compound; space group; system; measured; functional; remark; elastic-constant Debye temperature TD [K]
LaSc2AlN4; P2/m; on the lattice of YSc2AlN4; -; r2SCAN; -; 659.1
Ga2AlN3; Immm; -; -; PBEsol; -; 812.8
GeSiC2; I-42d; -; -; PBE; -; 878.9
Ga4As3Sb; Amm2; -; -; PET-OMat-S (machine-learned potential); -; 290.7
Ga3P2As; I-4m2; -; -; LDA; -; 403.3
CdMg3S3Te; P3m1; -; -; PBEsol; -; 244.1
Al2AsP; P3m1; -; -; PBE; -; 441.2
TmFe2In; Fm-3m; -; -; PBEsol; -; 250.9
Al3PAsSb; P3m1; -; -; LDA; -; 382.9
In2GaAs3; Imm2; -; -; LDA; doubtful; 266.0
MnCoOS; Cm; -; -; MACE-MPA-0 (machine-learned potential); doubtful: it relaxed to a cell whose proportions differ from the given one's by over 8%; 241.0
SnSi4Ge5; I-4m2; -; -; GFN1-xTB (tight binding); -; 328.5
beta-Ge3N4; P63/m; -; -; PBEsol; -; 561.3
In2AlPSb2; I-4m2; -; -; PBEsol; -; 247.3
Ni; Fm-3m; -; Debye temperature = 375 K (fcc); PW91; -; 478.0
Cd2ZnTe3; I-4m2; -; -; PBEsol; -; 178.3
TiSiO4; Cc; -; -; rigid-ion Morse (force field); -; 520.4
In2AlNAs2; Cm; -; -; PET-OMAD-S (machine-learned potential); -; 302.4
In4Ga4As3Sb5; Pmm2; -; -; PET-OMat-S (machine-learned potential); -; 224.8
NaLiTaNbO6; R3; -; -; LDA; -; 525.8
ZrNbN2; P4/mmm; -; -; PBE; -; 631.8
In2AlAs3; P3m1; -; -; PBEsol; -; 272.5
MnZn3; Pm-3m; -; -; PBE; not the ground state; 341.2
Zr2CN; P4/mmm; -; -; LDA; -; 743.2
SnGe5N8; Pm; -; -; PET-MAD-S 1.6 (machine-learned potential); -; 502.9
RuNbO4; Cmmm; -; -; PBEsol; -; 526.4
CuAu-ordered InGaP2; -; -; -; PBEsol; -; 350.3
Cd5HgS3Se3; P3m1; -; -; r2SCAN; -; 187.6
MnFePd; Cm; -; -; PET-OMat-S (machine-learned potential); doubtful; 323.8
Cd3HgZnSe5; Cm; -; -; PBEsol; -; 186.3
ZrScPb2; Pmmm; -; -; PET-OMat-S (machine-learned potential); -; 133.1
InGa2Al2P5; Cm; -; -; GFN1-xTB (tight binding); -; 383.2